Simulation summary

At the HSE06 on r²SCAN geometries level, an O atom (bonded to 3 In and 1 Zn; to 4 In and 1 Zn without the defect; 3.30 Å from the defect) at an O vacancy (charge 0; the missing O was bonded to 3 In; nearest metals In at 2.0 Å, In at 2.3 Å, In at 2.6 Å, Zn at 3.2 Å and Zn at 3.3 Å) in amorphous In-Zn-O with In:Zn = 1:1 (remark: such values missed their lab check; a learned potential made the glass; it may ionize in a larger cell) shows a C_Q(¹⁷O) of -2.53 MHz. According to r²SCAN ΔSCF on r²SCAN+rVV10 geometries, an O atom (bonded to 2 Si of the surface) of reacted N2O (split into N2 (with no bond to the surface) and O (on Si)) on Si₀.₅Ge₀.₅(100) passivated with OH on the Si end and H on the Ge end of every dimer, switching sides from one dimer to the next in the row (surface coverage 0.82 nm⁻²) (remark: one random arrangement of the alloy; other products may be lower) has a BE(O 1s) relative to E_vac of the surface prior to adsorption (single-line experimental calibration) of 535.65 eV. According to HISS, a Si-for-Hf substitution in ordered Hf₀.₅Zr₀.₅O₂ (#7) (spin-polarized, total moment 1 μB at charge state +1 and 0 μB at charge state 0) (remark: it has rearranged away from the named sites; such values missed their lab check) has an emission FWHM at 0 K for electron capture in charge state +1 of 0.59 eV. According to HSE06-D3(BJ)//r²SCAN+rVV10, the reaction O-H* + InMe2Cl → O-InMeCl* + CH4 (first ligand exchange) on hydroxylated bixbyite In₂O₃(111) surface with a bridging OH density of 3.4 nm⁻² (1.78 nm² surface cell) (remark: r2SCAN+rVV10 missed its lab check on barriers; a higher saddle may lie on the way) has a forward reaction barrier from the adsorbed state of 1.46 eV, a transition state energy with respect to the isolated reactants of -0.78 eV and a reverse activation barrier measured from the adsorbed final state of 1.58 eV. At the HSE06 on r²SCAN geometries level, an In atom (bonded to 6 O; 2.71 Å from the defect) at interstitial H (charge +1; as a hydroxyl; nearest metals Ga at 2.6 Å, Ga at 2.6 Å, In at 2.7 Å, Zn at 2.8 Å and Ga at 2.8 Å) in amorphous phase of In-Ga-Zn-O with 2:3:1 cation stoichiometry (remark: such values missed their lab check, which had only other elements; a learned potential made the glass; includes a lasting rearrangement of the glass) shows a ¹¹⁵In nuclear quadrupole coupling constant (C_Q) of 149 MHz. At the rev-vdW-DF2 level, Ti(C₆H₆)* on TiSi₂(131) (C54 phase, Si/Ti termination, cell with a < b < c) shows a net charge of the adsorbed species by Bader analysis of 0.51 e, a ΔWF on adsorption, 1.11 nm² per adsorbate of -0.45 eV and a maximum harmonic vibrational wavenumber of the adsorbate of 3128 cm-1. According to LAK on r²SCAN geometries, an O atom (bonded to 3 Ga and 1 Zn; 3.48 Å from the defect) at interstitial H (charge -1; as a hydroxyl; nearest metals Ga at 2.5 Å, Ga at 2.6 Å, Zn at 2.6 Å, Zn at 2.9 Å and Zn at 3.4 Å) in amorphous Ga-Zn-O with Ga:Zn = 1:1 (remark: such values missed their lab check; a learned potential made the glass; metals trap two of the electrons; includes a lasting rearrangement of the glass; the sign means little, as η is near 1) has a C_Q(¹⁷O) of -3.34 MHz. According to rev-vdW-DF2, Ru(chd)(CO) adsorbed on Al/Ru-terminated RuAl(110) (chd: 1,3-cyclohexadiene) (remark: this method missed its lab check) has a ΔEf [Ru(s), CH₄(g), H₂O(g), H₂(g) reference] of 6.31 eV. According to LAK on r²SCAN geometries, a Ga atom (bonded to 4 O; 3.61 Å from the defect) at interstitial H (charge +1; as a hydroxyl; nearest metals Ga at 2.4 Å, Zn at 2.6 Å, Ga at 2.6 Å, Zn at 3.1 Å and Ga at 3.1 Å) in amorphous Ga-Zn-O with Ga:Zn = 5:1 (remark: such values missed their lab check; a learned potential made the glass; includes a lasting rearrangement of the glass) has a quadrupole interaction constant C_Q of the ⁷¹Ga nucleus of 12.9 MHz. At the r²SCAN on HSE06 geometries level, a Mg-for-Ti substitution neighboring a F-for-O substitution in anatase (TiO₂) (charge 0, spin 1/2, about C2v symmetry, nucleus: O with 3 Ti at 1.92 to 2.00 Å, 2.7 Å from the atom with the most spin, mean of 4 alike) (remark: this charge is never the stable one; in a test radical the isotropic part was over 25% off the all-electron value) shows a ¹⁷O Fermi contact term of -11.5 MHz and an anisotropic ¹⁷O hyperfine coupling constant b (A∥ = a + 2b) of -7.87 MHz. According to rev-vdW-DF2, an ordered monolayer of the silanetriol C10H7F17O3Si (O-H* + R-Si(OH)3 → O-Si(OH)2R* + H2O, R = 1H,1H,2H,2H-perfluorodecyl) on 4H-SiC(0001), with one OH on each top Si atom (2.44 molecules per nm², 1 per cell) (remark: not checked against measurements; on the hexagonally stacked one of this polytype's two terraces; the silanes aren't cross-linked) has an energy change per molecule on reaction of the gas with the uncoated surface (negative if energy is released) of -1.35 eV and an area-normalized reaction energy with respect to the uncoated substrate and the vapor (negative values favorable) of -3.3 eV/nm². At the PBEsol + harmonic transition-state theory on rescaled r²SCAN geometries and vibrations level, Heᵢ diffusion in WSi₂ (#139) (fastest in-plane direction within (001), 1 bar He, dilute limit, no compound formation) (remark: not checked against measurements) shows a log10 P (permeability in atoms/m/s, T = 100 °C) of -66.5, a log10 P (permeability in atoms/m/s, T = 400 °C) of -29.7 and a log10 P (permeability in atoms/m/s, T = 800 °C) of -12.6. At the PBEsol ΔSCF on r²SCAN+rVV10 geometries level, a surface Cu atom (bonded to 9 Cu, and to O of the adsorbate; 0.1 Å above the adsorbate-free surface's top heavy atom; one of 3 alike) beside the adsorbed product of the step H2O → OH* + H* (H2O dissociates at a bond to H) on bare Cu(111) slab (surface coverage 1.14 nm⁻²) (remark: the product may have lower forms) shows a BE(Cu 2p3/2) relative to the Fermi edge with single-line experimental calibration of 932.40 eV and a Cu 2p3/2 core-level shift with respect to the substrate line of -0.41 eV. At the r²SCAN ΔSCF level, a N-for-O substitution neighboring a Ga-for-Mg substitution in rock-salt MgO (charge 0, atom: Ga with 1 N at 1.92 Å and 5 O at 2.10 to 2.11 Å, part of the defect) (remark: such values missed their lab check, which had only other elements) shows a ΔEB(Ga 2p) relative to Ga_Mg (q = +1) of -0.91 eV, a Ga 2p initial-state CLS vs. Ga_Mg (q = +1) of -0.75 eV and a final-state screening term in ΔEB(Ga 2p) relative to Ga_Mg(q = +1) of -0.16 eV. According to r2SCAN, (0001) cleavage through a layer of substitutional Pb on Ru sites in Ru (#194) (lead sheet concentration 3.95/nm², equivalent to 1 in every 4 primitive planar cells, neutral supercell, split at an interlayer distance of 2.13 Å) (remark: not checked against measurements; r2SCAN probably overstates the clean faces' magnetism) has a change in work of separation per Pb solute atom vs. the undoped crystal, without surface relaxation of -2.58 eV, a peak tensile stress in unrelaxed cleavage of 29.4 GPa and a relative change in peak traction with respect to the pure crystal of -25.8 %. According to transition-state theory on PBEsol, an isolated Cu adatom at the A-type step (square microfacet) of Pd(111) (remark: the same calculation in r2SCAN+rVV10 missed its lab check on barriers; the prefactor is assumed, and may be tenfold off) has a step-edge exchange rate per path for adatom descent at 25 °C of 11000 s⁻¹, a step-edge exchange rate per path for adatom descent at 100 °C of 530000 s⁻¹, a step-edge exchange rate per path for adatom descent at 250 °C of 4.2e+07 s⁻¹ and a step-edge exchange rate per path for adatom descent at 400 °C of 4.8e+08 s⁻¹. According to r2SCAN, an In atom (bonded to 4 O; 3.87 Å from the defect) at an O vacancy with one H 2.4 Å away (charge -1; as H on metal; the missing O was bonded to 2 In and 2 Zn; the metals nearest to the vacant site are In at 1.8 Å, Zn at 2.2 Å, In at 2.4 Å, Zn at 2.4 Å and Zn at 3.5 Å) in amorphous In-Zn-O with In:Zn = 1:2 (remark: such values missed their lab check, which had only other elements; a learned potential made the glass; it may ionize in a larger cell; metals trap two of the electrons, and in HSE06 such forms are almost never as stable as charge +1) has a ¹¹⁵In nuclear quadrupole coupling constant (C_Q) of 238 MHz and an electric field gradient asymmetry parameter of 0.22. At the r2SCAN level, a vanadium-for-Ti substitution in tetragonal TiSrO₃ (#140) (spin-polarized, total moment 0 μB at charge state +1 and 1 μB at charge state 0) (remark: the carrier changes its orbital on the way; depends on the cell's size; may include a distortion of the host itself; from an extrapolated curve; such barriers missed their lab check, and real ones can be far lower) shows an Eb,n (classical, CC diagram, q = +1 before capture) of 0.03 eV. At the r²SCAN on r²SCAN+rVV10 geometries level, an N atom (bonded to 3 Co of the surface) of adsorbed atomic N on bare Co(0001) slab (surface coverage 1.19 nm⁻²) shows a Bader atomic charge q(N) in the electronic ground state of -0.94 e, a Bader charge of N with the core hole (hole charge included) of -1.01 e, a m_spin at the N site (ground state) of 0.09 μB, a local spin moment of N in the presence of the core hole of 0.24 μB and an extra electrons in the adsorbate's Bader volumes with the core hole relative to the ground state (overestimate of charge transfer) of 1.07. According to LC-ωPBE-D3(BJ)/SMD//B3LYP-D4, the aqueous cleavage of the Hf-N bond of HfF3-NH2 (a cluster model of the oxidised surface of a nitride of Hf) by H2O2 (keeping its O-O bond) (3 further explicit waters, etchant at 1 mol/L, a path on which the metal first binds the new group) (remark: this method missed its lab check; includes the metal's uptake of water; the metal may hold too few waters) has a ΔG of the product complex vs. separated reactants (25 °C) of -162.6 kJ mol⁻¹. According to ωB97X-D3(BJ), the In(CH₃)F₂ + HF → InF₃ + CH₄ protolysis transition state in the gas phase (via the spin-singlet route) has a distance between the H and C atoms of the bond being made of 1.41 Å and a MBO of the forming H–C bond of 0.45. At the r2SCAN level, a Ge-for-Ni substitution in Al₃Ni₂ (#164) (remark: not checked against measurements) shows a solution energy of Ge relative to bulk Ge and bulk Ni of 2.05 eV. According to r2SCAN, a Zn atom (bonded to 4 O; 3.29 Å from the defect) at an O vacancy holding one H (charge +1; as H on metal; the missing O was bonded to 3 Ga; nearest metals Ga at 1.8 Å, Ga at 1.9 Å, Ga at 2.5 Å, Zn at 3.4 Å and Zn at 3.6 Å) in amorphous Ga-Zn oxide (Ga:Zn = 1:2) (remark: such values missed their lab check; a learned potential made the glass; includes a lasting rearrangement of the glass) has a ⁶⁷Zn quadrupolar coupling constant C_Q of -16.5 MHz and an electric field gradient asymmetry parameter of 0.55. At the harmonic transition-state theory on RPBE//rev-vdW-DF2 level, the reaction SiCl3OC(CH3)(CHC(CH3)(O))* → acac* + SiCl3* on Sc/Si-terminated ScSi(010) (axes c < a < b) (acac: acetylacetonate) (remark: a lower, chelated state may have been missed; the path may rise further; it probably has a faster way to split; only an estimate, as no saddle converged) shows a log10 of the rate constant of the forward reaction in s⁻¹ at 200 °C of 11.0, a log10 of the rate constant of the forward reaction in s⁻¹ at 300 °C of 11.2 and a log10 of the rate constant of the forward reaction in s⁻¹ at 400 °C of 11.4.